Q: What does HSE give for Rb2PtH3At3 (space group No. 157)?
A: The calculated lowest direct bandgap is 3.85 eV.

Q: What does HSE give for Li2CdSe2 (space group P-4m2)?
A: The calculated lowest direct bandgap is 2.50 eV.

Task: estimate the HSE result for RbPbSb (space group No. 44).
Answer: calculated lowest direct bandgap 0.67 eV

Q: What does HSE give for NaCu2P (space group No. 129)?
A: The calculated lowest direct bandgap is 0.61 eV.